Computed values

| crystal | symmetry | system | theory | remark | electron affinity [eV] |
|---|---|---|---|---|---|
| monoclinic In₃GaSb₄ | Cm | (010)-oriented surface, 4.6 Å thick | DFT (LDA) | - | 4.04 |
| rhombohedral zinc silicon nitride | R3m | (112̄0)-oriented surface, 9.2 Å thick | PBEsol+D3(BJ) | - | 4.35 |
| TiBrCl | P4/nmm | (101) surface, 10.8 Å film | DFT (LDA) | - | 4.04 |
| rhombohedral Zn₂PBr | R3m | 2D sheet, 2L | revPBE+D3(BJ) | doubtful | 3.90 |